PBE0-D3(BJ)//ωB97X-D3(BJ) predicts that the gas-phase ion-pair formation e⁻ + IrCp(C2H4) → Ir(C2H4)⁺ + Cp⁻ + e⁻ (remark: not checked against measurements) has a thermochemical threshold energy at 0 K of 9.63 eV. PBE0-D3(BJ)//ωB97X-D3(BJ) predicts that the gas-phase dissociative ionization e⁻ + GeH3(vinyl) → GeH3⁺ + C2H3 + 2 e⁻ (remark: not checked against measurements) has a thermochemical threshold energy at 0 K of 11.55 eV.